First-principles data

We ran DFT-r2SCAN on Pt₂PbSb in P6̄m2 and found that its magnetic moment is 0.00 Bohr magnetons per atom.
We ran DFT-PBEsol on LaYAc₂Sb₂ in P4̄m2 and found that its magnetic moment is 0.00 Bohr magnetons per atom.
We ran DFT-PBEsol on SrSb₃ in Fm3̄m and found that its magnetic moment is 0.00 Bohr magnetons per atom.
We ran DFT-r2SCAN on NbV2 in Fd-3m and found that its magnetic moment is 0.00 Bohr magnetons per atom.
We ran r2SCAN+rVV10 on Cs₂Zr₂O₅ in C2/m and found that its magnetic moment is 0.00 Bohr magnetons per atom.
When RbKPb₂O₃ in R32 is calculated with DFT-HSE06, the magnetic moment is 0.00 Bohr magnetons per atom.
When NaH₂SI in Pmma is calculated with HSE06+D3, the magnetic moment is 0.00 Bohr magnetons per atom.
When Ta₇B₄C₄ in Immm is calculated with r2SCAN+rVV10, the magnetic moment is 0.00 Bohr magnetons per atom.
We ran DFT-r2SCAN on Cd₂ZnSi₂O₇ in P4̄2₁m and found that its magnetic moment is 0.00 Bohr magnetons per atom.
When Li₂Ge₄O₉ in Pca2₁ is calculated with DFT-r2SCAN, the magnetic moment is 0.00 Bohr magnetons per atom.
When LaScCd₂In₂ in P3m1 is calculated with DFT-PBEsol, the magnetic moment is 0.00 Bohr magnetons per atom.
We ran r2SCAN+rVV10 on LiAgGe₂Te₃ in R3m and found that its magnetic moment is 0.00 Bohr magnetons per atom.